Simulation summary

r²SCAN gives Fe5Ir (space group Cmmm) a largest atomic moment of 2.92 μB, a magnetisation of 2.30 T, a size of the spin polarisation at Fermi level of 44 % and a lead of parallel spins over the best other order of 153 meV per magnetic atom.